| crystal | system | method | remark | result |
|---|---|---|---|---|
| In-Ga-Zn oxide (amorphous, 1:2:1 metal atomic ratio) | Ga atom (bonded to 4 O; to 5 O without the defect; 2.09 Å from the defect) at an O vacancy (charge 0; the missing O was bonded to 1 In, 2 Ga and 1 Zn; nearest metals Ga at 1.6 Å, In at 1.7 Å, Ga at 2.1 Å, Zn at 2.5 Å and Zn at 3.6 Å) | DFT-r2SCAN | such values missed their lab check; a learned potential made the glass | NQCC C_Q for Ga-71 23.2 MHz; quadrupole asymmetry parameter η 0.81 |
| CH$_{2}$CH$_{2}$OH(a) → CH$_{2}$CHOH(a) + H(a) on the Ir(111) facet | - | optB88-vdW//rev-vdW-DF2 | the same calculation in rev-vdW-DF2 missed its lab check | forward activation barrier from the adsorbed reactant 0.64 eV |